## MoTaN (P4/nmm), point defect Mn_Mo, 1 in 8
HSE06 results
electronic density of states near the Fermi level (within about 0.4 eV): 0.255 states/eV per atom

## Cu2MoTi3 (P4/mmm)
r2SCAN results
heat of formation: -0.09 eV atom⁻¹